[HISS] near-interface C vacancy, SiO2 on the polar faces of 4H SiC, model no. 3, 0.7 Å into the 4H-SiC from interface 2, the C face, (000-1), of 4H-SiC against SiO2, at a site bonded to 4 Si, Fermi level at the VBM of 4H-SiC, against graphite (remark: one site in one model; not checked against measurements): E_f (q = +1) = 2.83 eV, E_f (q = -1) = 8.25 eV, E_f (q = -2) = 11.67 eV
[r2SCAN] diamond cubic Si (space group Fd-3m), Bi on Si's site next to Pt on Si's site, in its lowest form at each charge (remark: the spin is unsure): relaxation volume in charge state 0 = 14.5 Å3, min. slope of formation energy vs. (001) biaxial tensile strain across orientational variants of the defect, charge 0 = -196 meV/%, upper bound over defect orientations of the formation energy change per unit tensile biaxial strain in the (001) plane, defect charge 0 = -47 meV/%, dE_f/dε for uniaxial stress ∥ [110] (ε > 0 in tension, q = 0, min. over orientations) = -152 meV/%, strain sensitivity of the defect formation energy under [110] uniaxial tensile stress, signed maximum over orientations (q = 0) = 9 meV/%